Computed values

tetragonal Mg2CaSi2 (I4/mmm)
functional: r2SCAN
atomic volume: 21.4 A^3/atom

tetragonal Sn2RhNiBa (I-4m2)
functional: r2SCAN
average QTAIM atomic volume of Ba: 27.0 Å3
average QTAIM atomic volume of Ni: 17.7 Å3
average QTAIM atomic volume of Rh: 23.1 Å3
average QTAIM atomic volume of Sn: 26.2 Å3

MgSiF6·6H2O (P21/c)
functional: r2SCAN+rVV10
magnesium electric field gradient (V_zz): 0.17 ×10²¹ V/m²
η of the EFG at Mg: 0.56
magnitude of the Mg quadrupole coupling constant: 0.819 MHz
maximum magnesium nuclear quadrupole resonance (NQR) frequency: 0.233 MHz
silicon electric field gradient (V_zz): 0.124 ×10²¹ V/m²
η of the EFG at Si: 0.56

orthorhombic MnNa2Br2Cl2 (Cmmm)
functional: r2SCAN+U+rVV10 shifted to the HSE06 gap
RI (long-wavelength limit): 1.73
ion-clamped dielectric constant: 2.99
optical constant n at 589 nm: 1.76
long-wavelength birefringence: 0.028
double refraction for 589 nm light: 0.033
V-number: 37

gamma-selenium(IV) oxide
functional: HSE06
theoretical minimum direct band gap: 5.28 eV
theoretical E_g^SOC: 5.10 eV

Rb2GeO2S (P-1)
functional: r2SCAN
ΔE(VB1–VB2): 0.20 eV

rhombohedral AlIn3O6 (R-3)
functional: r2SCAN
valence-band hole effective mass within the ab plane: 4.2 m0
m_h* along c: 3.2 m0

monoclinic SiBrCl (Cc)
functional: r2SCAN+rVV10
3p orbital population per Si atom (occupied states): 2.3
4p orbital population per Br atom (occupied states): 5.3
bromine 4p band centre (filled states only, valence band top at zero): -2.71 eV
3p orbital population per Cl atom (occupied states): 5.4
chlorine 3p band centre (filled states only, valence band top at zero): -3.51 eV

orthorhombic Np2OF8 (Immm)
functional: HSE06
theoretical minimum direct band gap: 3.57 eV

cubic Ga2Ta3N (P4132)
functional: r2SCAN
reflectance at 450 nm: 49 %
reflectance at 550 nm: 54 %
reflectance at 633 nm: 52 %
reflectance at 650 nm: 52 %

Yb2PdWO6 (C2/m)
functional: HSE06
theoretical energy gap: 0.00 eV

triclinic C10H10Cl2N6O (P-1)
functional: r2SCAN+rVV10
d_NN(C–Cl): 1.73 Å

monoclinic NiAcH4 (P21/m)
functional: r2SCAN
absolute local spin moment on Ni including SOC: 0.39 μB

YAg3 (Pm-3n)
functional: r2SCAN
atomic volume: 20.0 A^3/atom

Na2ZrGeS5 (Cmc21)
functional: r2SCAN
zirconium electric field gradient (V_zz): 5.25 ×10²¹ V/m²
η of the EFG at Zr: 0.39
magnitude of the Zr quadrupole coupling constant: 22.3 MHz
maximum zirconium nuclear quadrupole resonance (NQR) frequency: 6.51 MHz
germanium electric field gradient (V_zz): -10.5 ×10²¹ V/m²
η of the EFG at Ge: 0.24

trigonal Sn2FeLa6S14 (P3)
functional: r2SCAN
effective DOS N_v (T = 300 K): 2.2e+20 cm^-3
energy separation to the next valence band of the same spin: 0.99 eV
absolute energy difference between the majority- and minority-spin VBMs: 0.71 eV